Compound  Symmetry  System  Method  Remark  Result
Cu1 Mg1 P1  #186  -  PET-MAD-S 1.6+D3(BJ) (machine-learned potential)  without LO-TO splitting  top optical phonon 335 cm⁻¹
CoAgAl2  P-3m1  (11-20) surface, 8.5 Å film  PBEsol+DMFT  -  calculated band gap 0.00 eV
C1 Hf1 N3 Ti3  #38  neutral carbon vacancy (VC), cell size N_atoms = 32  r2SCAN  -  mean outward shift of the defect site's first shell of neighbours 0.090 Å; largest shift of a host atom 0.160 Å
Cd2 S2 Te1 Zn1  #44  -  PBEsol  -  elastic Debye temperature 219.3 K